First-principles data

Crystal & Symmetry & Case & Method & Remark & Substitutional energy [eV] \\
\hline
Cd$_{4}$HgSe$_{8}$Zn$_{3}$ & P3m1, No. 156 & S substituting for Se (site 4 of 8), 1 out of 24 & GGA-PBEsol & - & -0.2 \\
Ba4Ge2O & P21/m & Pb substituting for Ge (site 1 of 2), 1 in 8 & WC & doubtful: it includes the strain energy of another functional's geometry & 0.1 \\
Ca2Pt3CuAl4 & C222 & Ni substituting for Al (site 1 of 3), 1 in 12 & r²SCAN+rVV10 & - & 1.5 \\
Ru3Pt4NiAl4 & Cm & Au substituting for Pt (next to 3 Al and 5 Ru), 1 in 12 & optB88-vdW & doubtful: it includes the strain energy of another functional's geometry & 0.8 \\
CdPb$_{5}$Se$_{3}$Te$_{3}$ & P3m1, No. 156 & S substituting for Te (site 3 of 3), 1 out of 12 & SevenNet-l3i5 (machine-learned potential) & - & -0.1 \\
Cu$_{3}$O$_{5}$Sr$_{2}$ & Cmmm, No. 65 & Ag substituting for Sr, 1 out of 8 & r²SCAN & - & 6.3 \\
BiPd$_{3}$ & Pmma, No. 51 & Si substituting for Bi (site 2 of 2), 1 out of 8 & PET-OMat-S (machine-learned potential) & - & -0.5 \\
Al$_{2}$CTa$_{3}$ & P4$_{1}$32, No. 213 & Hf substituting for Ta, 1 out of 12 & r²SCAN+rVV10 & doubtful: it includes the strain energy of another functional's geometry & -0.2 \\
Al$_{2}$NiW & Fm-3m, No. 225 & Zn substituting for Ni, 1 out of 8 & GGA-PBEsol & - & 0.9 \\
orthorhombic beryllium silicon nitride & - & Se substituting for N (site 2 of 2), 1 out of 32 & r²SCAN & doubtful: the cell isn't fully relaxed & 7.4 \\
ZrPd2Cu & Pmmn & Ta substituting for Zr, 1 in 8 & GGA-PBEsol & - & 1.1 \\
Hf$_{4}$Se$_{10}$Ta & P-1, No. 2 & Nb substituting for Hf (site 1 of 2), 1 out of 8 & r²SCAN+SOC & doubtful: it includes the strain energy of another functional's geometry & 2.1 \\
AsIn$_{7}$P$_{6}$ & R3m, No. 160 & Cd substituting for In (site 2 of 7), 1 out of 21 & r²SCAN+rVV10 & doubtful: it includes the strain energy of another functional's geometry & 1.1 \\
ordered Sn$_{0.2}$Ge$_{0.6}$Si$_{0.2}$ & Cm, No. 8 & N substituting for Ge (site 1 of 6), 1 out of 18 & SevenNet-l3i5 (machine-learned potential) & - & 0.8 \\
Al$_{2}$SbZr$_{5}$ & Fmmm, No. 69 & Pb substituting for Sb, 1 out of 4 & r²SCAN & - & 1.4 \\
orthorhombic Ba2SiO4 & Pnma & Ca substituting for Ba (7-fold site), 1 in 8 & MACE-MPA-0+D3(BJ) (machine-learned potential) & - & -0.1 \\
TiAl2 & Cmmm & V substituting for Al (site 1 of 3), 1 in 24 & r²SCAN+rVV10 & - & 0.6 \\
Na$_{2}$S$_{6}$Sn$_{2}$Zn & Fdd2, No. 43 & Li substituting for Na, 1 out of 8 & PET-OMat-S (machine-learned potential) & - & 0.1 \\
Ta2Nb4As3P3 & P1 & Hf substituting for Nb (site 3 of 4), 1 in 16 & GGA-PBEsol & doubtful: it relaxed to a cell whose proportions differ from the given one's by over 8% & -0.3 \\
AsCu$_{3}$S$_{4}$ & P-43m, No. 215 & Bi substituting for As, 1 out of 4 & PET-MAD-S 1.6 (machine-learned potential) & - & -0.1 \\
Al$_{3}$Ga$_{2}$InP$_{6}$ & P1, No. 1 & B substituting for Ga, 1 out of 6 & PET-OMat-S (machine-learned potential) & - & 1.1 \\
Al$_{6}$Fe & Cmcm, No. 63 & Na substituting for Al (site 2 of 3), 1 out of 24 & r²SCAN+rVV10 & - & 1.5 \\
L12 ZrRh3 & Pm-3m & Na substituting for Zr, 1 in 8 & GGA-PBEsol & doubtful & 4.7 \\
CuMg$_{2}$Sc$_{3}$ & P4/mmm, No. 123 & Pb substituting for Mg, 1 out of 8 & MS0 & doubtful: it includes the strain energy of another functional's geometry & -1.4 \\
PtTa & Pmma, No. 51 & Al substituting for Pt, 1 out of 16 & HSE & doubtful: it includes the strain energy of another functional's geometry & 0.9 \\
β-selenium dioxide & - & vanadium substituting for Se (site 2 of 2), 1 out of 8 & rVV10 & - & -4.3 \\
LiRhSnZr & F-43m, No. 216 & Ni substituting for Rh, 1 out of 8 & r²SCAN+rVV10 & - & 1.9 \\
Co$_{4}$PdTi$_{5}$ & P4/mmm, No. 123 & Ru substituting for Co (13-fold site), 1 out of 16 & r²SCAN & doubtful & -0.7 \\
HgZn6Te7 & P1 & As substituting for Te (site 1 of 7), 1 in 14 & r²SCAN & - & 1.0 \\
AsCo$_{3}$O$_{8}$ & R-3m, No. 166 & Te substituting for As, 1 out of 4 & r²SCAN & doubtful & 0.5 \\
antiperovskite AlCTi$_{3}$ & - & Ga substituting for Al, 1 out of 8 & r²SCAN & - & -0.2 \\
Ga$_{3}$LaRu$_{2}$ & P6/mmm, No. 191 & Zn substituting for Ga, 1 out of 18 & r²SCAN+SOC & doubtful: it includes the strain energy of another functional's geometry & 0.5 \\